## barium oxide (BaO) [R3c]
r²SCAN results
theoretical density: 5.82 g/cm3
atomization energy per atom: 5.04 eV atom⁻¹
experimental value: BaO (Fm-3m): density 5.992 g/cm³, cohesive energy 5.12 eV per atom (atomization enthalpy at 298 K, from measured heats, thermochemical cycle)

## bismuth indium oxide (BiIn$_2$O$_5$) [P1]
r2SCAN+rVV10 results
theoretical density: 7.96 g/cm3
atomization energy per atom: 4.32 eV atom⁻¹